DFT results

r2SCAN+rVV10 run on Si(100)-(2×1), with one H on each dimer atom, etch step (*Si)2(*SiH)SiF + HF(g) + H2O(g) → (*Si)2SiF2 + *SiH2 + H2O(g) (HF breaking the Si-Si dimer bond, with H2O as the proton's relay; doped with As; As in place of a subsurface Si, two bonds from the site), 1.18 nm² cell (remark: a state is metallic, and so sensitive to the k-mesh; for very heavy doping, and the dopant's effect is uncertain by about 0.1 eV) finished: change in the cell's outward dipole (after the step, with any gaseous product gone, from the surface before the step) = 0.01 e Å
r2SCAN run on hydrogen interstitial in low-density a-InGaZnO4 with a density of 5.53 g cm⁻³, mean value over samples (remark: a learned potential made the glass; not checked against measurements; the RPA puts such levels lower in energy; some of its traps are shallow in r2SCAN, and may ionise in a larger cell) finished: transition level below conduction band (+1/-1, between each charge's most stable site) = -0.56 eV
r2SCAN run on zinc-blende SiGe in F-43m, interstitial F next to interstitial H, an ordered alloy, charge 0, C3v symmetry, atom: the defect's F, with 1 Si as neighbours finished: single-atom (Einstein) wavenumber (stiffest axis, with all other atoms held) = 501 cm-1, single-atom (Einstein) wavenumber (middle axis, with all other atoms held) = 266 cm-1, single-atom (Einstein) wavenumber (softest axis, with all other atoms held) = 266 cm-1
r2SCAN+rVV10 run on hydroxylated (101) surface of α-cristobalite SiO2, 4.9 OH nm⁻², all single silanols, reaction O-HfCl3* + H2O2 → O-HfCl2(OOH)* + HCl (co-reactant's ligand exchange; following O-H* + HfCl4 → O-HfCl3* + HCl; the grafted Hf is bonded to one O and one OH of the surface), 1.63 nm² surface cell (remark: not checked against measurements) finished: adsorption energy before reaction (negative if bound) = -1.03 eV, reaction energy (from the separated reactants to the separated products) = -0.01 eV, reaction energy (from the separated reactants to the separated products, at the best site found) = -0.08 eV, reaction energy (from the separated reactants to the adsorbed products, before desorption) = -0.19 eV, desorption energy of the gaseous product = 0.17 eV
ωB97M-V//ωB97X-D3(BJ) run on unimolecular decomposition of gaseous In(CF3)⁺ to CF3⁺ and atomic indium (remark: not checked against measurements) finished: dissociation energy at 0 K = 3.31 eV
ωB97M-V//ωB97X-D3(BJ) run on gas-phase dissociative ionization e⁻ + Al(CH2SiMe3)Cl2 → Al(CH2SiMe3)Cl + Cl⁺ + 2 e⁻ (remark: not checked against measurements) finished: thermochemical threshold energy at 0 K = 18.18 eV
r2SCAN ΔSCF on r2SCAN+rVV10 geometries run on hydroxylated α-Al2O3(0001) surface with 15.3 bridging OH groups per nm², C atom (in C10H14IrO4; bonded to H and 2 C; C-C 1.40 Å) of the adsorbed product of the step O-H* + Ir(acac)3 → O-Ir(acac)2* + Hacac, at a coverage of 0.73/nm² (remark: not checked against measurements; the product may have lower forms) finished: core-level C 1s binding-energy shift (relative to C bonded to H and 2 C in gaseous Ir(acac)3) = -0.63 eV, initial-state part of the C 1s shift (relative to C bonded to H and 2 C in gaseous Ir(acac)3) = 0.05 eV, final-state (screening) part of the C 1s shift (relative to C bonded to H and 2 C in gaseous Ir(acac)3) = -0.68 eV
rev-vdW-DF2//r2SCAN+rVV10 run on SnF4(001), reaction Sn* + 4 F* + 2 Sn(acac)2(g) → Sn vacancy + SnF2(acac)2(g) + 2 SnF(acac)(g) at a top Sn atom (originally bonded to 6 F), 1.65 nm² surface cell (remark: r2SCAN+rVV10 missed its lab check on which materials etch) finished: overall reaction energy per atom removed = 1.99 eV
optB88-vdW//rev-vdW-DF2 run on the reaction AlFI2* → AlFI* + I* on Al/Co-terminated CoAl(110) (remark: the same calculation in rev-vdW-DF2 missed its lab check) finished: energy of the transition state relative to the gas-phase reactant = -3.19 eV
ωB97M-V//ωB97X-D3(BJ) run on gas-phase dissociation SnMe3(O2CH)⁺ → SnMe3⁺ + O2CH (remark: not checked against measurements) finished: dissociation energy at 0 K = 2.02 eV
r2SCAN run on interstitial H in a non-crystalline In-Ga-Zn mixed oxide (In:Ga:Zn = 1:1:2 by moles of metal), mean over O[1Ga+3Zn] environments (remark: a learned potential made the glass; not checked against measurements) finished: energy relative to the average O site (charge +1) = 0.09 eV
optB88-vdW//rev-vdW-DF2 run on CH3CH2CH2(a) → CH3CHCH2(a) + H(a) on the Mo(321) facet (remark: not checked against measurements) finished: reaction energy (each species adsorbed separately) = -0.34 eV
PBEsol ΔSCF on r2SCAN+rVV10 geometries run on hydroxylated monoclinic HfO2(-111), with 2.3 terminal OH and 2.3 bridging OH per nm², C atom (in C12H14Hf; bonded to 3 C and Hf; C-C 1.41 to 1.49 Å, C-Hf 2.61 Å) of the adsorbed product of the step O-H* + O-Hf(MeCp)2(OMe)* → (O)2Hf(MeCp)2* + MeOH (earlier: Hf(MeCp)2Me(OMe) binds at O-H and loses Me as CH4), coverage 0.76 per nm² (remark: its lab check passed, but had no case like this; the product may have lower forms) finished: core-level C 1s binding energy (from the vacuum level of the adsorbate-free surface, calibrated to one measured line) = 290.16 eV
HSE06 on r2SCAN geometries run on amorphous In-Zn oxide (In:Zn = 1:5), O atom (bonded to 4 Zn at 1.91 to 2.13 Å), defect-free, quenched sample 2 (remark: such values missed their lab check; a learned potential made the glass) finished: quadrupole coupling C_Q of ¹⁷O = 2.95 MHz
LAK on r2SCAN geometries run on amorphous In-Ga-Zn oxide (In:Ga:Zn = 5:1:3), O atom (bonded to 4 In at 2.09 to 2.26 Å), defect-free, quenched sample 1 (remark: such values missed their lab check; a learned potential made the glass) finished: quadrupole coupling C_Q of ¹⁷O = -2.06 MHz
B2GP-PLYP-D3(BJ)//ωB97X-D3(BJ) run on gaseous FeH2, name: iron dihydride (remark: not checked against measurements) finished: vertical ionization energy = 9.92 eV, adiabatic ionization energy (the cation is rearranged) = 7.54 eV
r2SCAN + Boltzmann transport with a constant mean free path run on Pt8In2As in P4/mmm, r2SCAN structure (remark: not checked against measurements) finished: transverse orbital magnetoresistance Δρ/ρ (averaged over three axes, with field times mean free path at 100 T nm) = 3.0 %, transverse orbital magnetoresistance Δρ/ρ (averaged over three axes, with field times mean free path at 1000 T nm) = 66 %, longitudinal orbital magnetoresistance Δρ/ρ (averaged over three axes, with field times mean free path at 100 T nm) = 1.4 %, longitudinal orbital magnetoresistance Δρ/ρ (averaged over three axes, with field times mean free path at 1000 T nm) = 19 %
LAK on r2SCAN geometries run on amorphous In2O3, In atom (bonded to 5 O; 3.28 Å from the defect) at an O vacancy holding one H (charge -1; as H on metal; the missing O was bonded to 3 In; nearest metals In at 2.1 Å, In at 2.4 Å, In at 2.5 Å, In at 3.2 Å and In at 3.6 Å) (remark: such values missed their lab check, which had only other elements; a learned potential made the glass; it may ionize in a larger cell; metals trap two of the electrons, and in HSE06 such forms are almost never as stable as charge +1; includes a lasting rearrangement of the glass) finished: quadrupole coupling C_Q of ¹¹⁵In = -135 MHz
PBE0-D3(BJ)/SMD//B3LYP-D4 with no outer waters run on aqueous conversion of [TaOF3(OH)(H2O)]⁻ (distorted octahedral, singlet) to [TaF3(OH)3]⁻ (octahedral, singlet), H₂O(l) used to balance the equation (remark: not checked against measurements) finished: standard Gibbs energy change at 25 °C = -1.7 kJ/mol
optB88-vdW//rev-vdW-DF2 run on the reaction CH3CC* → CH2CC* + H* on Al/Rh-terminated RhAl(110) (remark: not checked against measurements) finished: reaction energy (each species adsorbed separately) = 0.57 eV
r2SCAN run on amorphous In-Ga-Zn-O (In:Ga:Zn = 3:1:1), 42 In atoms, pristine structure from quench run 2 (remark: such values missed their lab check, which had only other elements; a learned potential made the glass) finished: mean size of the quadrupole coupling C_Q of ¹¹⁵In (over all) = 206 MHz, mean size of the quadrupole coupling C_Q of ¹¹⁵In (over the 15 bonded to 5 O) = 221 MHz, mean size of the quadrupole coupling C_Q of ¹¹⁵In (over the 25 bonded to 6 O) = 198 MHz
TASK on r2SCAN geometries run on bulk InAs (F-43m) in which Ga substitutes for 6.25% of the In (N_Ga = 1.1×10²¹ cm⁻³), periodic doping, neutral charge state, lattice vectors held at pristine r2SCAN+rVV10 values, SOC off (remark: not checked against measurements) finished: number of free carriers per dopant in the host's bands = 0.00
binary-encounter-Bethe (BEB) theory on Hartree-Fock orbitals with an ωB97M-V threshold run on gaseous SeMe(iPr), name: isopropyl(methyl)selenium (remark: not checked against measurements) finished: electron-impact ionization rate coefficient (Maxwellian electrons, kT = 2 eV) = 7.3e-16 m³/s, electron-impact ionization rate coefficient (Maxwellian electrons, kT = 3 eV) = 4.5e-15 m³/s, electron-impact ionization rate coefficient (Maxwellian electrons, kT = 5 eV) = 2.5e-14 m³/s, electron-impact ionization rate coefficient (Maxwellian electrons, kT = 10 eV) = 1.2e-13 m³/s
scalar-relativistic r2SCAN run on isolated neutral Mg–Si atom pair, spin-polarized (unrestricted), lowest state found finished: expectation value of S² (2.4 Å apart) = 2.25